Calculated properties

With r²SCAN, we obtain for NbO$_{6}$ScSr$_{2}$ (space group No. 225) an energy of formation of -3.45 eV per atom.

With HSE, we obtain for Al$_{4}$Fe$_{5}$Mn (space group No. 123) a theoretical band gap of 0.00 eV.

Calculations on InSH (space group Pm) with r2SCAN+D3(BJ) yield a volume of 22.2 Å³ per atom.

Calculations on Ag$_{2}$AlLiSc$_{4}$ (space group No. 166) with r2SCAN+SOC yield a volume of 20.0 Å³ per atom.

With GGA-PBEsol, we obtain for BCuHgS$_{4}$Zn (space group No. 82) an energy of formation of -0.45 eV per atom.

With GGA-PBEsol, we obtain for Bi$_{2}$CuU (space group No. 129) (remark: not the ground state) a density of 12.79 g/cm³, a mean distance to the nearest neighbour of 2.949 Å, a lattice constant a of 4.501 Å, a lattice constant c of 9.221 Å and a mean distance from the Bi site to its first shell of neighbours of 3.102 Å.

With revTPSS, we obtain for CaMgO$_{2}$ (space group No. 59) (remark: doubtful: it includes the strain energy of another functional's geometry) an energy of formation of -2.82 eV per atom.

Calculations on Co$_{6}$N (space group No. 162) (spins alternating (0001) planes) with vdW-DF-C09 yield a density of states within about 0.2 eV of the Fermi level of 2.244 states/eV per atom and a largest spin moment on one atom of 0.543 μB.